DFT results

| compound | symmetry | theory | remark | mean distance from the Sb site to its first shell of neighbours [Å] |
|---|---|---|---|---|
| Sb3Al2AsN2P2 | Cm | PBEsol | doubtful: the result may have an error that comes from the set-up or the analysis | 2.558 |
| In2AlBSb4 | Amm2 | r2SCAN | doubtful: the result may have an error that comes from the set-up or the analysis | 2.558 |
| InAlSb2 | Pmn2_1 | r2SCAN | doubtful: the result may have an error that comes from the set-up or the analysis | 2.723 |
| LaHgHfSb3 | P2_1/m | r2SCAN | - | 3.034 |